| Crystal | Symmetry | Functional | Result |
|---|---|---|---|
| Na3ReO4(OH)2 | P2_1/m, No. 11 | r2SCAN | electrons per atom (filled shells, Re 5d) 3.8; band centre from the valence band top (filled shells, Re 5d) -4.42 eV; electrons per atom (filled shells, O 2p) 4.9; band centre from the valence band top (filled shells, O 2p) -1.89 eV; electrons per atom (filled shells, H 1s) 0.3; band centre from the valence band top (filled shells, H 1s) -4.77 eV |
| Cs2RbBiF6 | Fm-3m, No. 225 | r2SCAN | electrons per atom (filled shells, Bi 6p) 1.0; band centre from the valence band top (filled shells, Bi 6p) -3.98 eV; electrons per atom (filled shells, F 2p) 5.7; band centre from the valence band top (filled shells, F 2p) -2.70 eV |
| Tl2PoBr6 | P2_1/c, No. 14 | r²SCAN+rVV10 | electrons per atom (filled shells, Tl 6s) 2.0; band centre from the valence band top (filled shells, Tl 6s) -3.22 eV; electrons per atom (filled shells, Tl 6p) 0.8; electrons per atom (filled shells, Po 6p) 2.7; electrons per atom (filled shells, Br 4p) 5.3; band centre from the valence band top (filled shells, Br 4p) -1.50 eV |
| Gd5Pt2In4 | Pbam, No. 55 | r2SCAN | electrons per atom (filled shells, In 5s) 1.2; band centre from the Fermi level (filled shells, In 5s) -5.64 eV; electrons per atom (filled shells, In 5p) 2.2; band centre from the Fermi level (filled shells, In 5p) -2.06 eV |
| PbSnV2O8 | C2/m, No. 12 | r2SCAN | electrons per atom (filled shells, Pb 6s) 1.9; band centre from the valence band top (filled shells, Pb 6s) -4.93 eV; electrons per atom (filled shells, Pb 6p) 0.7; band centre from the valence band top (filled shells, Pb 6p) -2.97 eV; electrons per atom (filled shells, Sn 5s) 0.6; band centre from the valence band top (filled shells, Sn 5s) -6.66 eV |
| CaLa2Se4 | Fd-3m | r²SCAN+rVV10 | electrons per atom (filled shells, La 5d) 1.7; electrons per atom (filled shells, La 4f) 0.2; band centre from the valence band top (filled shells, La 4f) -0.58 eV; electrons per atom (filled shells, Se 4p) 4.9; band centre from the valence band top (filled shells, Se 4p) -1.08 eV |
| CaIrPtGe2 | I-4m2 | r2SCAN | electrons per atom (filled shells, Ge 4p) 3.1; band centre from the Fermi level (filled shells, Ge 4p) -4.41 eV |
| A-site-ordered perovskite YCu3Mn4O12 | Im-3 | r²SCAN+U | electrons per atom (filled shells, Y 4d) 1.1; band centre from the Fermi level (filled shells, Y 4d) -4.31 eV; electrons per atom (filled shells, Cu 3d) 9.2; band centre from the Fermi level (filled shells, Cu 3d) -4.29 eV; electrons per atom (filled shells, Mn 3d) 4.8; band centre from the Fermi level (filled shells, Mn 3d) -5.03 eV |
| LaCo4Si4 | I4/m, No. 87 | r2SCAN | electrons per atom (filled shells, Si 3p) 2.8; band centre from the Fermi level (filled shells, Si 3p) -4.28 eV |
| Sr2Rh4IrSn3 | P-4m2, No. 115 | r2SCAN | electrons per atom (filled shells, Sn 5p) 2.8; band centre from the Fermi level (filled shells, Sn 5p) -3.04 eV |
| Sc5HfAu6 | Immm, No. 71 | r2SCAN | electrons per atom (filled shells, Sc 3d) 1.8; band centre from the Fermi level (filled shells, Sc 3d) -2.40 eV; electrons per atom (filled shells, Hf 5d) 3.2; band centre from the Fermi level (filled shells, Hf 5d) -3.04 eV; electrons per atom (filled shells, Au 5d) 9.6; band centre from the Fermi level (filled shells, Au 5d) -5.29 eV |
| Ta6VOs | I4/mmm, No. 139 | r2SCAN | electrons per atom (filled shells, Ta 5d) 4.0; band centre from the Fermi level (filled shells, Ta 5d) -2.06 eV; electrons per atom (filled shells, V 3d) 3.9; band centre from the Fermi level (filled shells, V 3d) -1.40 eV; electrons per atom (filled shells, Os 5d) 6.9; band centre from the Fermi level (filled shells, Os 5d) -3.19 eV |
| Ba3Zn2Sn2 | C2/m | r2SCAN | electrons per atom (filled shells, Sn 5p) 3.9; band centre from the Fermi level (filled shells, Sn 5p) -1.50 eV |
| TiNi4Ir | F-43m, No. 216 | r2SCAN | electrons per atom (filled shells, Ti 3d) 2.9; band centre from the Fermi level (filled shells, Ti 3d) -2.33 eV; electrons per atom (filled shells, Ni 3d) 8.8; band centre from the Fermi level (filled shells, Ni 3d) -2.18 eV; electrons per atom (filled shells, Ir 5d) 8.1; band centre from the Fermi level (filled shells, Ir 5d) -2.96 eV |
| ScMg3 | P4/mmm, No. 123 | r2SCAN | electrons per atom (filled shells, Sc 3d) 2.3; band centre from the Fermi level (filled shells, Sc 3d) -0.83 eV |
| La2MgGa | Cmcm, No. 63 | r2SCAN | electrons per atom (filled shells, La 5d) 2.4; band centre from the Fermi level (filled shells, La 5d) -1.32 eV; electrons per atom (filled shells, La 4f) 0.1; band centre from the Fermi level (filled shells, La 4f) -0.87 eV; electrons per atom (filled shells, Ga 4s) 1.3; band centre from the Fermi level (filled shells, Ga 4s) -6.08 eV |
| La5In2Sn2 | Cmce, No. 64 | r2SCAN | electrons per atom (filled shells, In 5p) 2.2; band centre from the Fermi level (filled shells, In 5p) -0.91 eV; electrons per atom (filled shells, Sn 5s) 1.3; band centre from the Fermi level (filled shells, Sn 5s) -7.07 eV; electrons per atom (filled shells, Sn 5p) 2.9; band centre from the Fermi level (filled shells, Sn 5p) -1.76 eV |
| C16H12CdCl2N4O2 | C2/c, No. 15 | r²SCAN+rVV10 | electrons per atom (filled shells, N 2p) 3.7; band centre from the valence band top (filled shells, N 2p) -5.25 eV; electrons per atom (filled shells, H 1s) 0.7; band centre from the valence band top (filled shells, H 1s) -5.92 eV; electrons per atom (filled shells, Cl 3p) 5.7; band centre from the valence band top (filled shells, Cl 3p) -1.43 eV |
| AgSbSe2 | C2/c | r2SCAN | electrons per atom (filled shells, Ag 4d) 9.9; band centre from the valence band top (filled shells, Ag 4d) -3.71 eV; electrons per atom (filled shells, Sb 5s) 1.8; band centre from the valence band top (filled shells, Sb 5s) -9.11 eV; electrons per atom (filled shells, Sb 5p) 2.6; electrons per atom (filled shells, Se 4p) 4.6 |
| La2Pd4Sn3 | Cmce, No. 64 | r2SCAN | electrons per atom (filled shells, La 5d) 2.1; band centre from the Fermi level (filled shells, La 5d) -2.56 eV; electrons per atom (filled shells, La 4f) 0.2; band centre from the Fermi level (filled shells, La 4f) -2.13 eV; electrons per atom (filled shells, Pd 4d) 9.3; band centre from the Fermi level (filled shells, Pd 4d) -3.37 eV |
| RbPdI2Br6 | P1 | r²SCAN+rVV10 | electrons per atom (filled shells, Br 4p) 5.3; band centre from the valence band top (filled shells, Br 4p) -2.39 eV |
| La5IrGe2N | Cmc2_1, No. 36 | r2SCAN | electrons per atom (filled shells, Ge 4s) 1.4; band centre from the Fermi level (filled shells, Ge 4s) -8.02 eV; electrons per atom (filled shells, Ge 4p) 3.0; band centre from the Fermi level (filled shells, Ge 4p) -1.74 eV; electrons per atom (filled shells, N 2p) 3.9; band centre from the Fermi level (filled shells, N 2p) -2.99 eV |
| Ba2YCr2F11 | P3_2, No. 145 | r²SCAN+U | electrons per atom (filled shells, Ba 5p) 5.9; band centre from the valence band top (filled shells, Ba 5p) -12.33 eV; electrons per atom (filled shells, Y 4d) 1.0; band centre from the valence band top (filled shells, Y 4d) -5.97 eV; electrons per atom (filled shells, Cr 3d) 4.3; band centre from the valence band top (filled shells, Cr 3d) -1.44 eV |
| Sr2Mg5As3N2 | I4/mmm, No. 139 | r2SCAN | electrons per atom (filled shells, As 4s) 1.8; band centre from the Fermi level (filled shells, As 4s) -9.61 eV; electrons per atom (filled shells, As 4p) 4.8; band centre from the Fermi level (filled shells, As 4p) -1.36 eV; electrons per atom (filled shells, N 2p) 5.0; band centre from the Fermi level (filled shells, N 2p) -2.11 eV |